Computed values

compound & symmetry & system & theory & energy relative to the P$\bar{3}$m1 ordering with 0% unlike pairs [meV per atom] \\
\hline
AlTaTiC & P$\bar{3}$m1, no. 164 & P$\bar{3}$m1 ordered phase, 17% dissimilar pairs & MACE-MPA-0 (machine-learned potential) & -4.396 \\